Relaxed structures from a DFT study of these cases:
- an O vacancy with added H near the interface of amorphous HfO2 on amorphous SiO2 (model 2)
- an O vacancy near the interface of amorphous HfO2 on amorphous SiO2 (model 2)

They can include metastable forms and reference structures, such as a clean host or a free molecule. Learned potentials proposed many of the starting structures, and made any amorphous part.

A periodic cell (HHf40O149Si35, charge +3), relaxed in r2SCAN:
225
Lattice="11 0 0 0 11 0 0 0 24.807" pbc="T T T"
Hf 7.728 1.72 0.233
O 4.986 9.405 0.354
O 7.304 8.107 0.475
O 2.451 9.928 0.456
Hf 1.413 0.768 0.63
O 0.831 7.668 0.672
O 8.755 3.283 0.92
Hf 6.683 4.524 0.954
O 5.416 6.208 1.216
O 4.614 3.846 1.306
Hf 8.769 9.243 1.296
Hf 10.523 4.213 1.414
Hf 4.545 1.864 1.534
Hf 3.435 5.547 1.529
O 0.307 2.236 1.641
O 8.298 0.165 1.672
Hf 5.435 8.134 1.759
O 6.563 2.118 1.969
O 3.442 7.768 1.971
O 1.565 4.503 2.074
Hf 1.564 8.718 2.114
O 0.776 10.728 2.274
O 10.223 8.657 2.469
O 2.807 1.359 2.588
O 7.407 4.896 2.677
O 5.089 0.26 2.771
O 6.788 9.27 2.878
O 10.29 5.493 2.98
Hf 7.058 0.388 3.256
Hf 0.773 1.433 3.509
O 3.305 5.547 3.562
O 1.247 7.232 3.554
Hf 1.254 5.155 3.925
O 8.227 7.338 3.958
Hf 10.212 7.387 3.983
Hf 3.725 0.239 4.242
O 5.523 7.127 4.169
O 2.418 9.67 4.246
O 0.172 3.259 4.438
Hf 7.337 5.524 4.472
O 7.558 1.734 4.647
O 10.335 0.844 4.84
O 8.094 10.111 4.93
O 2.111 1.313 5.037
O 4.574 1.979 5.015
Hf 6.766 8.572 4.971
O 5.639 4.577 5.159
Hf 4.195 6.025 5.248
O 5.19 10.102 5.203
O 10.805 8.888 5.341
O 8.211 4.002 5.413
O 10.979 6.034 5.492
O 2.442 4.623 5.633
Hf 9.624 2.663 5.739
Hf 6.309 2.715 5.863
Hf 1.737 9.052 6.003
Hf 2.964 2.804 6.142
O 7.397 6.824 6.156
O 3.114 7.543 6.224
Hf 9.596 10.485 6.186
O 6.181 1.007 7.041
O 3.007 10.494 7.047
O 9.011 1.221 7.111
O 6.392 8.853 7.068
O 4.539 3.207 7.295
Hf 5.072 10.284 7.314
O 10.155 3.937 7.395
Hf 0.248 5.689 7.358
O 4.639 5.861 7.378
O 0.421 10.213 7.445
O 1.664 2.261 7.556
O 9.104 9.066 7.709
O 7.205 3.442 7.798
O 1.182 7.588 7.812
Hf 7.745 7.554 7.937
O 1.987 5.037 8.276
O 9.655 6.555 8.27
Hf 3.202 6.88 8.274
Hf 1.758 0.313 8.617
Hf 5.505 4.382 8.597
Hf 7.128 1.496 8.837
O 7.163 5.734 8.912
O 4.006 8.611 8.872
Hf 10.732 8.652 8.874
Hf 8.855 4.385 8.985
O 5.761 10.892 9.129
Hf 1.583 3.277 9.344
O 3.078 1.519 9.499
O 0.384 1.537 9.677
O 8.761 2.55 9.73
O 5.694 2.696 9.808
O 7.164 8.326 9.773
O 10.961 4.558 9.913
O 1.641 9.648 9.853
O 4.912 5.734 10.071
O 7.965 0.21 10.248
O 10.157 9.966 10.353
O 2.618 6.83 10.486
O 3.003 3.822 10.636
H 1.636 6.898 10.569
O 10.91 7.445 10.559
Hf 9.803 0.978 10.808
Hf 3.353 8.919 10.843
Hf 6.267 9.964 10.797
O 8.589 5.444 10.869
Hf 6.723 6.688 10.921
O 4.212 10.631 11.122
Hf 4.21 1.8 11.168
O 5.211 8.205 11.379
Hf 10.374 5.435 11.603
Hf 3.808 5.241 11.739
O 6.038 0.973 11.948
O 9.96 3.337 12.008
Hf 0.074 9.021 11.96
O 2.531 1.74 12.204
O 0.278 0.299 12.285
O 7.904 7.531 12.3
O 5.76 5.669 12.548
O 4.729 3.472 12.575
O 2.047 8.987 12.619
O 8.601 1.304 12.723
O 7.421 3.601 12.832
O 7.217 9.99 12.84
O 0.196 6.986 12.925
Si 7.12 0.627 13.06
Si 8.85 2.921 13.085
Si 1.442 1.086 13.162
O 2.608 5.875 13.183
O 9.646 9.28 13.228
Si 6.002 4.22 13.289
Si 8.168 8.688 13.355
O 0.318 4.742 13.712
Si 1.198 6.137 13.912
O 2.231 0.071 14.15
O 0.786 2.175 14.15
Si 2.225 9.483 14.213
O 6.761 1.079 14.531
O 9.421 3.169 14.569
Si 0.023 3.449 14.713
O 3.591 8.811 14.683
O 7.794 8.25 14.835
O 5.977 4.302 14.882
O 0.952 9.073 15.128
O 1.287 6.606 15.45
O 8.117 5.713 15.585
O 5.766 9.92 15.605
Si 5.945 0.494 15.815
O 4.494 1.198 15.917
Si 8.376 7.28 15.996
Si 4.548 8.925 15.981
Si 6.98 4.667 16.123
O 9.941 7.571 16.098
O 0.5 3.906 16.16
Si 0.513 7.877 16.16
O 5.127 7.471 16.283
O 7.583 3.321 16.761
O 2.573 2.572 16.975
O 6.802 0.844 17.128
O 3.706 9.492 17.222
Si 3.98 1.885 17.313
O 6.141 5.364 17.305
O 7.537 7.582 17.346
Si 1.269 3.365 17.486
Si 6.037 6.947 17.521
O 0.869 8.195 17.691
Si 6.765 2.346 17.769
O 5.205 2.828 17.807
O 0.162 2.491 18.292
O 3.79 0.795 18.479
O 1.801 4.527 18.487
Si 3.539 10.224 18.664
O 5.353 7.294 18.9
Si 0.78 9.037 19.099
O 7.44 2.293 19.202
O 2.054 9.995 19.176
O 10.514 10.044 19.203
O 9.599 4.268 19.554
Si 10.576 2.965 19.737
O 4.572 9.643 19.746
Si 2.013 4.4 20.105
Si 5.136 8.211 20.202
O 8.133 10.873 20.163
Si 8.121 1.461 20.398
O 0.762 8.084 20.394
O 9.016 8.424 20.398
Si 9.451 9.962 20.424
O 9.704 1.837 20.47
O 3.491 3.878 20.49
O 7.824 6.159 20.478
O 0.873 3.359 20.636
Si 9.052 5.148 20.805
O 1.821 5.815 20.803
O 6.512 8.455 20.973
O 4.173 7.384 21.181
Si 7.874 7.633 21.167
O 10.26 6.054 21.313
Si 0.675 6.797 21.357
O 5.943 4.132 21.568
O 7.303 1.885 21.725
Si 4.362 3.967 21.845
O 10.069 10.294 21.886
O 8.544 4.171 21.995
Si 7.17 3.395 22.315
O 4.199 2.489 22.558
O 3.946 5.291 22.708
Si 4.282 6.902 22.718
O 8.201 7.59 22.762
O 0.919 7.119 22.911
O 3.849 10.745 23.149
O 5.763 7.019 23.351
Si 10.002 10.771 23.418
O 3.434 8.065 23.514
Si 4.226 1.263 23.587
O 8.804 0.814 23.714
O 0.387 0.494 23.842
O 6.878 3.264 23.915
Si 7.252 7.092 23.964
Si 3.672 9.496 24.229
Si 0.998 6.481 24.397
O 9.728 9.556 24.481
O 5.529 1.2 24.594
O 7.712 5.7 24.582
O 10.887 5.315 24.677
O 2.452 5.829 24.697
O 3.125 1.678 24.766

A periodic cell (HHf40O149Si35, charge +2, net moment 1 μB), relaxed in r2SCAN:
225
Lattice="11 0 0 0 11 0 0 0 24.807" pbc="T T T"
Hf 7.669 1.668 0.287
O 4.862 9.423 0.251
O 7.199 8.106 0.482
O 2.325 9.941 0.46
Hf 1.282 0.778 0.676
O 0.754 7.669 0.751
O 8.745 3.206 0.91
Hf 6.561 4.521 0.915
O 5.328 6.216 1.222
O 4.511 3.875 1.306
Hf 4.42 1.891 1.527
Hf 10.419 4.239 1.532
Hf 3.333 5.587 1.556
Hf 8.624 9.109 1.594
O 0.248 2.288 1.704
Hf 5.322 8.182 1.651
O 8.22 0.129 1.758
O 6.464 2.134 1.97
O 3.361 7.79 1.974
O 1.461 4.587 2.141
Hf 1.429 8.744 2.213
O 0.736 10.781 2.355
O 2.732 1.428 2.625
O 7.397 4.818 2.604
O 10.264 8.71 2.646
O 4.968 0.275 2.705
O 6.617 9.348 2.802
O 10.165 5.506 3.145
Hf 6.934 0.473 3.263
O 8.138 7.458 3.373
Hf 0.75 1.502 3.57
O 3.256 5.65 3.585
O 1.126 7.268 3.671
Hf 1.22 5.215 4.021
Hf 3.689 0.242 4.239
Hf 10.064 7.388 4.157
Hf 7.372 5.584 4.327
O 5.65 7.029 4.279
O 2.409 9.649 4.258
O 0.148 3.311 4.492
O 7.564 1.761 4.637
Hf 6.846 8.615 4.778
O 8.18 10.12 4.824
O 10.35 0.915 4.924
O 4.578 1.985 4.966
O 2.107 1.31 5.074
O 5.715 4.584 5.091
O 5.271 10.151 5.099
O 8.229 4.079 5.345
Hf 4.224 5.976 5.278
O 10.788 8.891 5.438
O 2.509 4.582 5.614
O 0.031 6.047 5.619
Hf 6.309 2.738 5.847
Hf 9.596 2.74 5.789
O 8.157 7.113 5.762
Hf 1.745 9.005 6.024
Hf 3.011 2.785 6.168
O 3.161 7.521 6.219
Hf 9.609 10.518 6.189
O 6.339 8.624 6.857
O 6.147 0.96 6.968
O 3.068 10.474 7.012
O 8.938 1.213 7.15
Hf 5.119 10.184 7.224
O 4.608 3.215 7.267
O 10.117 3.959 7.404
O 4.716 5.832 7.356
O 0.462 10.231 7.449
Hf 0.253 5.687 7.491
O 1.685 2.272 7.571
O 7.257 3.359 7.717
O 1.261 7.605 7.845
Hf 7.845 7.599 7.777
O 9.084 9.222 7.77
O 2.049 5.027 8.28
Hf 3.281 6.843 8.265
O 9.752 6.763 8.295
Hf 1.813 0.317 8.61
Hf 5.638 4.335 8.624
O 7.243 5.817 8.617
Hf 7.222 1.397 8.729
O 4.053 8.601 8.828
Hf 10.755 8.668 8.855
O 5.942 10.711 8.986
Hf 8.787 4.344 9.052
Hf 1.643 3.265 9.367
O 3.106 1.55 9.489
O 0.439 1.525 9.69
O 5.722 2.541 9.718
O 8.801 2.472 9.722
O 7.224 8.291 9.654
O 0.009 4.604 9.867
O 1.7 9.674 9.85
O 4.98 5.744 10.021
O 8.014 0.172 10.257
O 10.208 9.957 10.371
O 2.692 6.841 10.484
O 3.072 3.842 10.642
H 1.71 6.926 10.566
O 0.001 7.456 10.57
Hf 6.369 9.915 10.736
Hf 9.839 0.97 10.801
O 8.634 5.518 10.822
Hf 6.797 6.657 10.806
Hf 3.427 8.941 10.792
O 4.327 10.645 10.986
Hf 4.295 1.817 11.136
O 5.272 8.199 11.321
Hf 10.438 5.502 11.548
Hf 3.877 5.284 11.719
O 6.072 0.988 11.961
O 10.013 3.392 11.981
Hf 0.132 9.036 11.964
O 2.604 1.712 12.189
O 7.936 7.59 12.2
O 0.325 0.306 12.304
O 4.804 3.498 12.535
O 5.824 5.704 12.52
O 2.111 9.015 12.602
O 8.644 1.332 12.709
O 7.495 3.646 12.818
O 7.269 10.006 12.837
O 0.265 6.996 12.933
Si 7.164 0.639 13.049
Si 8.915 2.95 13.056
Si 1.507 1.093 13.155
O 2.678 5.885 13.194
O 9.694 9.259 13.239
Si 6.068 4.254 13.25
Si 8.204 8.687 13.312
O 0.388 4.752 13.741
Si 1.263 6.142 13.919
O 0.87 2.195 14.147
O 2.283 0.08 14.164
Si 2.271 9.491 14.199
O 6.805 1.074 14.532
O 9.484 3.162 14.549
Si 0.082 3.452 14.714
O 3.632 8.806 14.66
O 7.802 8.195 14.774
O 6.03 4.303 14.851
O 1.002 9.083 15.129
O 1.329 6.621 15.463
O 8.173 5.686 15.588
O 5.783 9.927 15.618
Si 5.974 0.503 15.808
O 4.53 1.227 15.932
Si 8.402 7.267 15.957
Si 4.566 8.924 15.969
Si 7.019 4.649 16.104
O 9.963 7.587 16.055
O 0.514 3.881 16.189
Si 0.535 7.892 16.154
O 5.141 7.47 16.273
O 7.605 3.304 16.767
O 2.618 2.623 17.033
O 6.833 0.828 17.128
O 3.69 9.48 17.195
Si 4.01 1.891 17.337
O 6.165 5.351 17.273
O 7.558 7.574 17.308
Si 1.277 3.371 17.525
Si 6.061 6.933 17.495
O 0.824 8.221 17.704
Si 6.806 2.322 17.784
O 5.247 2.8 17.866
O 0.189 2.467 18.332
O 3.773 0.774 18.469
O 1.751 4.555 18.537
Si 3.538 10.201 18.643
O 5.37 7.258 18.879
Si 0.772 9.02 19.143
O 7.505 2.238 19.204
O 2.072 9.947 19.199
O 10.537 10.052 19.343
O 9.587 4.211 19.591
O 4.6 9.624 19.698
Si 10.585 2.923 19.778
Si 1.986 4.409 20.151
Si 5.131 8.185 20.171
O 8.143 10.833 20.256
Si 8.139 1.425 20.441
O 0.754 8.04 20.42
O 8.994 8.365 20.378
O 9.727 1.792 20.527
O 3.483 3.916 20.495
O 7.79 6.106 20.48
Si 9.442 9.896 20.533
O 0.875 3.335 20.678
Si 9.02 5.101 20.826
O 1.782 5.791 20.911
O 6.497 8.419 20.955
O 4.138 7.385 21.144
Si 7.849 7.586 21.161
O 10.216 6.027 21.319
Si 0.62 6.782 21.417
O 5.909 4.122 21.614
O 7.28 1.877 21.728
Si 4.322 3.991 21.873
O 8.513 4.145 22.029
O 9.972 10.104 22.05
Si 7.136 3.37 22.348
O 4.097 2.523 22.581
O 3.915 5.324 22.726
Si 4.211 6.943 22.699
O 8.148 7.569 22.76
O 0.778 7.122 22.976
O 3.671 10.788 23.125
O 5.674 7.114 23.354
O 3.299 8.092 23.447
Si 4.087 1.286 23.6
Si 9.813 10.588 23.589
O 8.579 0.621 23.75
O 6.827 3.218 23.942
O 0.155 0.415 23.986
Si 7.171 7.121 23.963
Si 3.505 9.522 24.19
O 7.576 5.69 24.532
Si 0.887 6.49 24.47
O 5.386 1.208 24.6
O 2.348 5.83 24.71
O 9.559 9.436 24.714
O 2.98 1.705 24.772
O 10.766 5.339 24.784

A periodic cell (HHf40O149Si35, charge +3), relaxed in r2SCAN:
225
Lattice="11 0 0 0 11 0 0 0 24.807" pbc="T T T"
O 3.155 1.671 0.007
Hf 7.718 1.787 0.252
O 2.419 9.897 0.436
O 7.237 8.108 0.464
O 4.955 9.446 0.472
Hf 1.432 0.749 0.659
O 0.758 7.634 0.686
O 8.728 3.343 1.027
Hf 6.71 4.538 1.099
O 5.388 6.186 1.196
Hf 8.679 9.303 1.189
O 4.612 3.834 1.426
Hf 10.55 4.197 1.42
Hf 4.557 1.857 1.6
Hf 3.428 5.539 1.587
O 8.269 0.221 1.665
O 0.302 2.219 1.662
Hf 5.422 8.079 1.827
O 3.389 7.751 1.932
O 6.572 2.205 2.017
O 1.589 4.489 2.129
Hf 1.572 8.694 2.094
O 0.679 10.668 2.239
O 9.921 8.548 2.448
O 2.774 1.259 2.581
O 7.409 5.186 2.772
O 5.143 0.3 2.895
O 10.286 5.492 2.949
O 6.83 9.253 2.878
Hf 7.114 0.408 3.295
Hf 0.685 1.372 3.522
O 3.304 5.664 3.631
O 1.176 7.28 3.619
O 5.399 7.245 3.939
Hf 10.116 7.321 3.943
Hf 1.29 5.176 3.961
O 2.333 9.619 4.123
Hf 3.639 0.171 4.258
O 0.082 3.186 4.456
Hf 7.293 5.513 4.643
O 7.609 1.845 4.692
O 10.229 0.765 4.829
O 8.274 7.332 4.82
O 7.887 10.2 4.931
O 2.02 1.264 5.039
O 4.483 1.903 5.026
Hf 6.487 8.64 4.988
O 5.597 4.432 5.106
Hf 4.288 6.025 5.342
O 10.706 8.885 5.254
O 4.949 9.99 5.301
O 10.947 5.965 5.426
O 8.341 4.157 5.549
O 2.47 4.529 5.586
Hf 9.532 2.58 5.729
Hf 6.18 2.592 5.913
Hf 1.658 8.916 5.858
Hf 2.909 2.727 6.146
Hf 9.467 10.354 6.135
O 6.296 6.698 6.165
O 3.01 7.419 6.209
O 2.786 10.321 6.875
O 6.033 0.894 7.079
O 6.395 8.982 7.065
O 8.895 1.069 7.162
O 4.503 3.096 7.262
Hf 0.053 5.632 7.281
O 10.245 3.699 7.464
O 0.289 10.12 7.471
Hf 4.848 10.225 7.512
O 4.386 5.674 7.632
O 8.983 8.872 7.579
O 1.835 2.113 7.729
Hf 7.49 7.393 7.738
O 7.181 3.27 7.759
O 0.955 7.501 7.767
O 9.34 6.308 8.049
O 1.781 4.99 8.144
Hf 2.942 6.797 8.293
Hf 1.696 0.146 8.586
Hf 5.458 4.176 8.625
Hf 7.251 1.261 8.745
O 7.012 5.561 8.811
O 3.919 8.562 8.761
Hf 10.548 8.625 8.809
Hf 8.741 4.318 8.934
O 3.592 0.43 9.072
Hf 1.185 3.339 9.223
O 5.985 10.638 9.21
O 7.111 8.061 9.534
O 0.439 1.471 9.712
O 5.678 2.395 9.668
O 8.782 2.46 9.719
O 10.748 4.682 9.778
O 1.582 9.477 9.943
O 10.165 10.008 10.256
O 8.001 0.135 10.374
O 5.098 5.134 10.397
O 2.817 6.703 10.436
O 10.622 7.447 10.509
O 2.528 3.792 10.59
Hf 9.794 0.951 10.848
Hf 4.459 1.146 10.805
O 8.512 5.417 10.818
Hf 3.408 8.688 10.755
Hf 6.549 9.566 10.82
Hf 6.685 6.464 10.903
O 5.215 7.862 11.213
O 4.606 10.213 11.338
Hf 10.321 5.571 11.489
Hf 3.575 5.054 11.616
O 2.762 1.417 11.767
Hf 0.186 9.038 11.809
O 7.83 7.997 11.87
O 9.928 3.511 11.999
O 6.007 1.251 12.094
O 0.386 0.282 12.215
O 2.127 8.954 12.611
O 8.65 1.375 12.72
O 4.662 3.909 12.848
O 6.289 5.869 12.761
Si 1.679 1.05 12.898
O 0.249 7.052 12.857
O 7.219 10.12 12.873
Si 7.124 0.755 13.077
Si 8.918 2.985 13.131
O 7.435 3.57 13.132
O 9.724 9.329 13.092
Si 8.221 8.809 13.201
O 2.767 6.169 13.408
Si 6.076 4.44 13.464
O 0.561 4.804 13.588
O 1.176 2.335 13.735
Si 1.165 6.273 13.941
O 2.417 0.117 14.005
H 3.407 6.645 13.969
Si 2.328 9.535 14.164
O 9.735 3.095 14.525
Si 0.325 3.433 14.517
O 6.885 1.054 14.617
O 7.837 8.086 14.56
O 3.643 8.792 14.721
O 6.024 4.519 15.069
O 1.063 9.222 15.136
O 1.204 6.725 15.468
O 8.312 5.747 15.69
O 5.855 9.866 15.682
Si 6.036 0.455 15.857
O 4.557 1.112 15.942
Si 8.427 7.368 15.893
O 0.829 3.866 15.963
O 9.939 7.866 16.014
Si 4.597 8.913 16.04
Si 7.127 4.747 16.238
Si 0.516 8.069 16.158
O 5.116 7.424 16.336
O 7.676 3.338 16.784
O 2.592 2.395 17.046
O 6.858 0.858 17.183
O 7.559 7.781 17.191
Si 4.059 1.832 17.324
O 3.766 9.478 17.29
Si 1.361 3.357 17.412
O 6.393 5.46 17.484
Si 6.144 7.039 17.547
O 5.238 2.874 17.72
O 0.862 8.293 17.702
Si 6.797 2.382 17.762
O 0.098 2.655 18.154
O 1.933 4.517 18.395
O 3.984 0.779 18.54
Si 3.576 10.242 18.72
O 5.518 7.461 18.928
Si 0.79 9.13 19.119
O 2.042 10.127 19.132
O 7.37 2.375 19.24
O 10.498 10.1 19.214
O 9.552 4.37 19.517
Si 10.544 3.075 19.63
O 4.484 9.632 19.888
Si 2.049 4.431 20.03
O 8.121 10.952 20.159
Si 5.173 8.243 20.284
Si 8.12 1.542 20.39
O 9.703 1.923 20.362
O 0.811 8.172 20.417
Si 9.443 10.055 20.442
O 0.859 3.429 20.516
O 3.486 3.87 20.504
O 7.822 6.262 20.492
O 9.018 8.517 20.498
O 1.832 5.87 20.679
Si 9.044 5.237 20.795
O 6.512 8.54 21.112
O 4.241 7.296 21.183
Si 7.878 7.704 21.248
O 10.284 6.122 21.271
Si 0.717 6.835 21.325
O 5.929 4.154 21.596
O 7.366 1.953 21.758
Si 4.35 3.955 21.866
O 10.084 10.455 21.871
O 8.538 4.27 21.995
Si 7.185 3.462 22.341
O 4.213 2.475 22.583
O 3.888 5.261 22.73
Si 4.303 6.853 22.737
O 8.224 7.557 22.83
O 0.987 7.074 22.896
O 3.901 10.745 23.198
O 5.794 6.891 23.347
Si 10.033 10.873 23.418
O 3.515 8.065 23.521
Si 4.254 1.268 23.633
O 0.43 0.565 23.841
O 8.853 0.926 23.762
O 6.896 3.324 23.942
Si 7.253 7.032 24.006
Si 3.704 9.491 24.271
Si 1.005 6.46 24.4
O 9.732 9.62 24.423
O 5.561 1.232 24.648
O 10.923 5.259 24.655
O 7.746 5.689 24.695
O 2.461 5.841 24.749

A periodic cell (HHf40O149Si35, charge +3), relaxed in r2SCAN:
225
Lattice="11 0 0 0 11 0 0 0 24.807" pbc="T T T"
O 3.183 1.68 0.007
Hf 7.746 1.806 0.244
O 2.434 9.909 0.431
O 7.248 8.128 0.472
O 4.967 9.473 0.494
Hf 1.457 0.765 0.659
O 0.782 7.638 0.675
O 8.758 3.356 1.026
Hf 6.735 4.546 1.122
O 5.419 6.201 1.227
Hf 8.695 9.326 1.185
O 4.634 3.846 1.424
Hf 10.577 4.215 1.41
Hf 4.586 1.871 1.597
Hf 3.453 5.554 1.582
O 8.296 0.245 1.673
O 0.328 2.239 1.666
Hf 5.44 8.1 1.842
O 3.404 7.758 1.923
O 6.603 2.233 2.015
O 1.611 4.51 2.127
Hf 1.589 8.706 2.078
O 0.699 10.686 2.238
O 9.953 8.565 2.426
O 2.803 1.268 2.575
O 7.419 5.16 2.813
O 5.185 0.345 2.927
O 10.31 5.504 2.945
O 6.843 9.291 2.891
Hf 7.153 0.454 3.308
Hf 0.692 1.383 3.523
O 3.335 5.664 3.63
O 1.202 7.302 3.62
Hf 10.132 7.336 3.922
Hf 1.316 5.192 3.962
O 5.386 7.301 3.952
O 2.357 9.626 4.104
Hf 3.649 0.183 4.251
O 0.124 3.199 4.487
O 7.622 1.927 4.724
Hf 7.353 5.524 4.68
O 10.217 0.79 4.816
O 8.283 7.373 4.767
O 2.026 1.252 5.033
O 4.464 1.921 5.044
Hf 6.493 8.674 4.999
O 7.877 10.251 4.955
O 5.656 4.451 5.167
O 10.708 8.908 5.235
Hf 4.317 6.043 5.335
O 4.937 10.009 5.33
O 10.981 6.007 5.421
O 8.517 4.278 5.586
O 2.491 4.545 5.585
Hf 9.553 2.605 5.749
Hf 1.666 8.907 5.822
Hf 6.141 2.574 5.944
Hf 9.483 10.369 6.139
Hf 2.882 2.736 6.154
O 6.337 6.744 6.164
O 3.024 7.427 6.186
O 2.764 10.299 6.884
O 6.039 0.881 7.104
O 6.381 9.02 7.099
O 8.917 1.087 7.171
O 4.466 3.091 7.3
Hf 0.052 5.672 7.274
O 10.311 3.705 7.542
O 0.258 10.127 7.465
Hf 4.812 10.224 7.535
O 4.405 5.694 7.599
O 8.975 8.887 7.583
O 1.736 2.104 7.675
O 7.19 3.29 7.741
Hf 7.482 7.432 7.767
O 0.962 7.517 7.761
O 9.345 6.337 8.062
O 1.778 5.001 8.15
Hf 2.954 6.812 8.277
Hf 1.644 0.14 8.578
Hf 5.461 4.217 8.617
Hf 7.28 1.272 8.737
O 7.022 5.587 8.815
O 3.923 8.586 8.776
Hf 10.541 8.616 8.826
O 3.527 0.527 9.035
Hf 8.743 4.353 8.97
Hf 1.07 3.347 9.146
O 5.874 10.748 9.317
O 7.061 8.096 9.551
O 0.444 1.471 9.738
O 5.721 2.421 9.669
O 8.786 2.465 9.706
O 10.719 4.711 9.829
O 1.583 9.478 9.932
O 8.005 0.111 10.327
O 10.179 10.011 10.262
O 5.062 5.16 10.363
O 2.818 6.679 10.364
O 10.594 7.438 10.514
Hf 4.542 1.108 10.694
O 2.392 3.7 10.66
Hf 3.36 8.636 10.792
Hf 9.77 0.953 10.852
O 8.48 5.395 10.856
Hf 6.648 6.451 10.916
Hf 6.487 9.557 10.866
O 5.2 7.879 11.247
H 2.477 2.465 11.411
O 4.499 10.214 11.352
Hf 10.286 5.548 11.57
Hf 3.509 5.04 11.655
O 2.726 1.544 11.809
Hf 0.145 9.003 11.832
O 7.812 7.985 11.873
O 6.018 1.168 12.049
O 9.905 3.421 11.99
O 0.363 0.32 12.237
O 2.093 8.947 12.611
O 8.624 1.308 12.717
O 6.273 5.818 12.748
O 4.663 3.828 12.766
O 0.162 7.08 12.865
O 7.167 10.077 12.901
Si 1.597 1.077 12.975
Si 7.103 0.712 13.091
Si 8.884 2.92 13.126
O 7.406 3.511 13.088
O 2.574 5.963 13.147
O 9.682 9.374 13.086
Si 8.204 8.786 13.21
Si 6.046 4.381 13.432
O 1.158 2.414 13.747
O 0.268 4.861 13.655
Si 1.172 6.243 13.862
O 2.414 0.125 13.968
Si 2.327 9.527 14.16
O 9.668 2.988 14.541
Si 0.22 3.463 14.547
O 6.845 1.063 14.611
O 7.846 8.049 14.563
O 3.674 8.878 14.706
O 6.006 4.439 15.038
O 1.058 9.238 15.13
O 1.266 6.734 15.389
O 8.287 5.698 15.657
O 5.889 9.859 15.698
Si 6.03 0.447 15.872
Si 8.445 7.312 15.883
O 4.547 1.093 15.954
O 0.76 3.87 15.985
O 9.966 7.785 15.981
Si 4.61 8.916 16.027
Si 0.543 8.026 16.114
Si 7.093 4.714 16.212
O 5.129 7.434 16.333
O 7.66 3.324 16.792
O 2.586 2.412 17.009
O 6.856 0.852 17.192
O 7.591 7.728 17.189
Si 4.041 1.83 17.325
O 3.784 9.481 17.284
Si 1.349 3.354 17.411
O 6.357 5.44 17.448
Si 6.151 7.025 17.532
O 5.226 2.858 17.735
O 0.867 8.268 17.667
Si 6.787 2.374 17.776
O 0.108 2.63 18.171
O 1.928 4.505 18.399
O 3.936 0.784 18.544
Si 3.581 10.231 18.713
O 5.553 7.446 18.93
Si 0.793 9.097 19.087
O 2.053 10.081 19.133
O 10.508 10.079 19.199
O 7.369 2.364 19.252
O 9.571 4.365 19.526
Si 10.557 3.063 19.643
O 4.517 9.635 19.87
Si 2.059 4.417 20.031
O 8.14 10.943 20.169
Si 5.199 8.244 20.274
Si 8.125 1.534 20.4
O 9.706 1.92 20.378
O 0.806 8.14 20.386
Si 9.469 10.05 20.441
O 0.873 3.415 20.528
O 3.502 3.86 20.499
O 7.845 6.259 20.506
O 9.044 8.513 20.521
O 1.851 5.854 20.684
Si 9.064 5.23 20.804
O 6.532 8.537 21.115
O 4.262 7.31 21.185
O 10.304 6.103 21.298
Si 0.734 6.824 21.319
Si 7.897 7.702 21.259
O 5.947 4.158 21.591
O 7.368 1.947 21.769
Si 4.367 3.96 21.859
O 10.118 10.465 21.865
O 8.554 4.26 22
Si 7.196 3.462 22.342
O 4.237 2.482 22.584
O 3.905 5.268 22.719
Si 4.327 6.859 22.735
O 8.238 7.557 22.844
O 1.02 7.087 22.885
O 3.93 10.753 23.201
O 5.813 6.879 23.363
Si 10.059 10.885 23.411
O 3.55 8.075 23.529
Si 4.281 1.276 23.633
O 0.453 0.577 23.845
O 8.881 0.941 23.758
O 6.914 3.341 23.947
Si 7.27 7.038 24.022
Si 3.728 9.502 24.275
Si 1.034 6.468 24.386
O 9.748 9.635 24.419
O 5.589 1.242 24.65
O 10.953 5.266 24.64
O 7.776 5.708 24.732
O 2.489 5.849 24.741
